DFT results

TiVGe2 in Immm
functional: PET-OMat-S (machine-learned potential)
bulk elastic modulus: 128 GPa

MnFe6Co in Amm2
functional: DFT (LDA)
remark: doubtful: it includes the strain energy of another functional's geometry
E_f: 0.1 eV atom⁻¹

WTeO6 in R32, superlattice with 2/2 periodicity
functional: DFT-PBEsol
bulk elastic modulus: 76 GPa

BaPbHfSnO6 in P4/mmm, superlattice with 2/2 periodicity
functional: SCAN
CBM effective mass: 0.43 m_0